Calculated properties

## amorphous Si3N4 with 4.3 NH2 and 4.3 NH per nm², (2,4-dimethylpentadienyl)(ethylcyclopentadienyl)ruthenium adsorbed on a full inhibitor layer of acetic acid (bound by AcOH + NH2* → C2H3O2* + NH3; 4.3 per nm²), less one molecule per cell,, 1.16 nm² cell
r2SCAN+rVV10 results
remark: one patch of a glass that a learned potential made; the slab has a lower form
shortest distance from the molecule's H to an inhibitor's O: 2.52 Å
height of the precursor's Ru above the undisturbed layer's top heavy atom: 1.2 Å
net Bader charge of the adsorbed molecule: 0.02 e

## bare Ru(0001), (cyclopentadienyl)tris(dimethylamido)hafnium adsorbed on a full inhibitor layer of benzaldehyde (bound by benzaldehyde → C7H5O* + ½ H2; 2.5 per nm²), 1.57 nm² cell
r2SCAN+rVV10 results
shortest distance from the molecule's H to an inhibitor's O: 2.32 Å
height of the precursor's Hf above the undisturbed layer's top heavy atom: 0.7 Å
net Bader charge of the adsorbed molecule: 0.02 e

## a-HfO$_2$ with a surface OH coverage of 6.7 per nm², bis(ethylcyclopentadienyl)ruthenium adsorbed on a full inhibitor layer of trimethoxy(propyl)silane (bound by Si(nPr)(OMe)3 + H* → SiC5H13O2* + CH4O; 2.5 per nm²), A = 1.19 nm² per cell
r2SCAN+rVV10 results
remark: one patch of a glass that a learned potential made
shortest distance from the molecule's H to an inhibitor's O: 2.49 Å
height of the precursor's Ru above the undisturbed layer's top heavy atom: 1.7 Å
net Bader charge of the adsorbed molecule: 0.01 e

## a-SiO$_2$ with a surface OH coverage of 4.1 per nm², bis(ethylcyclopentadienyl)ruthenium adsorbed on a full inhibitor layer of trimethoxy(propyl)silane (bound by Si(nPr)(OMe)3 + H* → SiC5H13O2* + CH4O; 2.8 per nm²), less one molecule per cell,, A = 1.45 nm² per cell
r2SCAN+rVV10 results
remark: one patch of a glass that a learned potential made; the slab has a lower form
shortest distance from the molecule's H to an inhibitor's O: 2.30 Å
height of the precursor's Ru above the undisturbed layer's top heavy atom: 0.5 Å
net Bader charge of the adsorbed molecule: 0.02 e

## bare C54-TiSi2(001), tricarbonyl(trimethylenemethane)ruthenium adsorbed on a full inhibitor layer of butanal (bound by butanal → C4H7O* + H*; 3.8 per nm²), less one molecule per cell,, 1.57 nm² cell
r2SCAN+rVV10 results
remark: the inhibitors move aside, over an unknown barrier; the slab has a lower form
shortest distance from the molecule's H to an inhibitor's O: 2.29 Å
height of the precursor's Ru above the undisturbed layer's top heavy atom: 0.9 Å
net Bader charge of the adsorbed molecule: -0.03 e

## a-Al$_2$O$_3$ with a surface OH coverage of 7.2 per nm², tricarbonyl(trimethylenemethane)ruthenium adsorbed on a full inhibitor layer of acetic acid (bound by AcOH + OH* → C2H3O2* + H2O; 5.4 per nm²), less one molecule per cell,, A = 1.11 nm² per cell
r2SCAN+rVV10 results
remark: one patch of a glass that a learned potential made; the reference layer relaxed to a lower form; the slab has a lower form
shortest distance from the molecule's H to an inhibitor's O: 2.41 Å
height of the precursor's Ru above the undisturbed layer's top heavy atom: 0.6 Å
net Bader charge of the adsorbed molecule: 0.01 e

## bare Mo(110) slab, dicarbonyl(methylcyclopentadienyl)(nitrosyl)molybdenum adsorbed on a full inhibitor layer of acetic acid (bound by AcOH → C2H3O* + O* + ½ H2; 3.9 per nm²), A = 1.54 nm² per cell
r2SCAN+rVV10 results
shortest distance from the molecule's H to an inhibitor's O: 2.39 Å
height of the precursor's Mo above the undisturbed layer's top heavy atom: 1.9 Å
net Bader charge of the adsorbed molecule: -0.01 e

## bare (100) face of TiN, bis(ethylbenzene)molybdenum adsorbed on a full inhibitor layer of trimethoxy(propyl)silane (bound by Si(nPr)(OMe)3 → SiC5H13O2* + CH3O*; 1.7 per nm²), A = 1.78 nm² per cell
r2SCAN+rVV10 results
shortest distance from the molecule's H to an inhibitor's O: 2.25 Å
height of the precursor's Mo above the undisturbed layer's top heavy atom: 1.3 Å
net Bader charge of the adsorbed molecule: 0.00 e